Simulation summary

At the derived from HSE06, and from the study of a defect (r²SCAN+rVV10, against HSE06's band edges) level, a substitutional Si impurity at the Ga site (Si_{Ga}) in gallium(III) telluride (space group No. 9) shows a charged-defect formation energy of ionized silicon (Fermi energy at the CBM) of 1.53 eV.